First-principles data

DFT (r2SCAN) predicts that Cu4Cd2TiSnSe4Te4 (Amm2) has a volume of 26.7 Å³/atom.
Stillinger-Weber (force field) gives Cd2 Se3 Te1 Zn2 (#160) a volume of 26.6 Å³/atom.
DFT-PBEsol gives Ba1 S6 Sn1 Sr4 (#12) a volume of 27.2 Å³/atom.
PET-OMat-S (machine-learned potential) gives Pt1 Rh3 (#194) a volume of 14.5 Å³/atom.
r²SCAN+D3(BJ)+SOC gives Cd1 Mg1 Se2 (#122) a volume of 27.0 Å³/atom.
DFT-PBEsol predicts that O7 Pb1 Sr1 Ta2 (#5) has a volume of 17.9 Å³/atom.
DFT-PBEsol gives Al1 As3 In4 P2 (#8) a volume of 25.9 Å³/atom.
DFT (r2SCAN) predicts that As5 Mo4 P1 (#8) has a volume of 17.0 Å³/atom.